DFT results

Compound & Case & Method & Remark & Initial-state In 1s binding-energy shift (relative to its element's mean in the defect-free film) [eV] & Initial-state In 1s binding-energy shift (relative to the same atom without the defect) [eV] \\
\hline
a-In-Ga-O (cation ratio In:Ga = 2:1) & In atom (bonded to 5 O; 3.34 Å from the defect) at interstitial H (charge -1; as H on metal; nearest metals Ga at 1.7 Å, In at 2.2 Å, In at 2.8 Å, Ga at 2.9 Å and Ga at 3.1 Å) & DFT (r2SCAN) & not checked against measurements; a learned potential made the glass; the structure isn't a minimum in HSE06; usually not the lowest form at this charge; without the cell's charged background, about 0.2 eV higher per unit of positive charge; with the core hole its sign may differ & 0.17 & 0.11 \\
a-In-Ga-O (cation ratio In:Ga = 1:2) & In atom (neighbours O at 2.06, 2.09, 2.09, 2.18, 2.40 and 2.53 Å; nearest metal Ga at 2.95 Å; 2.69 Å from the defect) at interstitial H (charge +1; as a hydroxyl; nearest metals Ga at 2.5 Å, In at 2.6 Å, Ga at 2.6 Å, In at 2.7 Å and In at 2.9 Å) & DFT (r2SCAN) & not checked against measurements; a learned potential made the glass; without the cell's charged background, about 0.2 eV higher per unit of positive charge; with the core hole its sign may differ & 0.55 & 0.43 \\
a-In-Zn-O (cation ratio In:Zn = 5:1) & In atom (bonded to 5 O; to 6 O without the defect; 2.53 Å from the defect) at an O vacancy holding one H (charge +1; as H on metal; the missing O was bonded to 4 In; nearest metals In at 2.0 Å, In at 2.4 Å, In at 2.5 Å, In at 2.7 Å and Zn at 3.1 Å) & DFT (r2SCAN) & not checked against measurements; a learned potential made the glass; without the cell's charged background, about 0.2 eV higher per unit of positive charge; with the core hole its sign may differ & 0.39 & 0.38 \\
non-crystalline In–Ga–Zn oxide with [In]:[Ga]:[Zn] = 3:1:1 & In atom (bonded to 4 O and 1 H; to 5 O without the defect; 1.80 Å from the defect) at an O vacancy with one H 2.1 Å away (charge -1; as H on metal; the missing O was bonded to 1 In and 3 Zn; the metals nearest to the vacant site are Zn at 1.6 Å, Zn at 1.9 Å, In at 2.0 Å, Zn at 2.7 Å and Zn at 3.3 Å) & DFT (r2SCAN) & not checked against measurements; a learned potential made the glass; it may ionize in a larger cell; metals trap two of the electrons, and in HSE06 such forms are almost never as stable as charge +1; without the cell's charged background, about 0.2 eV higher per unit of positive charge; with the core hole its sign may differ & 0.59 & 0.16 \\
a-In-Ga-O (cation ratio In:Ga = 3:1) & In atom (with a share of the trapped electrons; neighbours O at 2.10, 2.13, 2.17 and 2.20 Å; nearest metal Ga at 3.12 Å; 1.85 Å from the defect) at an O vacancy (charge 0; the missing O was bonded to 4 In; nearest metals In at 1.8 Å, In at 2.0 Å, In at 2.4 Å, In at 2.6 Å and In at 3.3 Å) & DFT (r2SCAN) & not checked against measurements; a learned potential made the glass; it may ionize in a larger cell; with the core hole its sign may differ & 0.15 & 0.47 \\
a-In-Zn-O (cation ratio In:Zn = 1:2) & In atom (bonded to 5 O; 3.64 Å from the defect) at interstitial H (charge +1; as a hydroxyl; nearest metals Zn at 2.3 Å, Zn at 2.4 Å, In at 2.5 Å, Zn at 2.5 Å and Zn at 2.6 Å) & DFT (r2SCAN) & not checked against measurements; a learned potential made the glass; without the cell's charged background, about 0.2 eV higher per unit of positive charge; with the core hole its sign may differ & -0.20 & -0.06 \\
non-crystalline In–Ga–Zn oxide with [In]:[Ga]:[Zn] = 3:2:1 & In atom (bonded to 5 O; to 6 O without the defect; 2.42 Å from the defect) at an O vacancy (charge 0; the missing O was bonded to 1 In, 1 Ga and 2 Zn; nearest metals Ga at 1.7 Å, Zn at 2.0 Å, In at 2.4 Å, Zn at 2.5 Å and Ga at 3.2 Å) & DFT (r2SCAN) & not checked against measurements; a learned potential made the glass; with the core hole its sign may differ & -0.10 & 0.20 \\